{"compound": "SnSiO₄", "space_group": "P2/c, No. 13", "method": "r2SCAN", "remark": "without LO-TO splitting", "top zone-centre optical mode [cm-1]": 857}
{"compound": "InAlS₃", "space_group": "R3m, No. 160", "system": "+0.75% biaxial strain in the (0001) plane", "method": "vdW-DF2", "energy difference ΔE with respect to the unstrained lattice [meV atom⁻¹]": 0.981, "average in-plane stress (tensile positive) [GPa]": 0.827}
{"compound": "ZrTiSe4Br4", "space_group": "C2", "method": "r²SCAN+D3(BJ)", "density ρ [g/cm^3]": 4.844, "mean nearest-neighbor separation [Å]": 2.510, "a [Å]": 6.713, "length of lattice vector b [Å]": 12.20, "c [Å]": 7.026, "angle β between the conventional lattice vectors a and c [°]": 112.7}
{"compound": "BaNiF6", "space_group": "R-3", "method": "PBEsol", "B0 [GPa]": 31}
{"compound": "Pt₂AgGa", "space_group": "P4/mmm, No. 123", "method": "HSE06", "elastic constant C13 [GPa]": 135.4, "elastic constant C33 [GPa]": 214.4, "elastic constant C44 [GPa]": 63.12, "Poisson's ratio (Voigt–Reuss–Hill average)": 0.345, "isotropic aggregate VP [km s⁻¹]": 4.003, "transverse wave speed cT in a polycrystalline solid [km s⁻¹]": 1.945}
{"compound": "Ti₂Ag₃", "space_group": "C2/m, No. 12", "method": "PBEsol", "mean atomic volume [Å³/atom]": 17}
{"compound": "La2Pt4ZnAg3", "space_group": "C222", "system": "+2% biaxial strain in the (100) plane", "method": "PBEsol", "minimum optical phonon frequency ω_min at the Γ point (imaginary modes negative) [cm-1]": 36.42}
{"compound": "Cu₂CdSnSe₃Te", "space_group": "Cm, No. 8", "system": "-1.5% biaxial strain in the (010) plane, other dimensions held", "method": "BEEF-vdW", "remark": "without LO-TO splitting", "top zone-centre optical mode [cm-1]": 211}
{"compound": "ZrMn₂O₆", "space_group": "P3̄1m, No. 162", "system": "at 7.5 GPa", "method": "r²SCAN+rVV10", "remark": "not the ground state", "maximum spin magnetic moment on a single atom [Bohr magnetons]": 2.576}
{"compound": "baddeleyite-type TiO2", "space_group": "P21/c", "system": "+1.5% biaxial strain in the (001) plane", "method": "PBEsol", "remark": "without LO-TO splitting", "top zone-centre optical mode [cm-1]": 754, "expt.": "unstrained TiO2 (rutile, P42/mnm): highest zone-centre phonon 826 cm⁻¹ (B2g, highest Raman-active mode)"}
{"compound": "Cd₂Mn₃SSe₄", "space_group": "R3m, No. 160", "system": "on the lattice of Cd2Zn3SSe4", "method": "HSE06", "calculated energy gap [eV]": 1.4}
{"compound": "AuAlTe₂", "space_group": "R3̄m, No. 166", "method": "AM05", "formation energy from the elements [eV atom⁻¹]": -0.1}